Simulation summary

| compound | space group | system | functional | calculated band gap Eg [eV] |
|---|---|---|---|---|
| W6Ag | Fmmm | +0.8% biaxial strain in the (100) plane | r2SCAN+rVV10 | 0.00 |
| RuNi3Si8 | C2/m | at 4.5 GPa | revTPSS | 0.00 |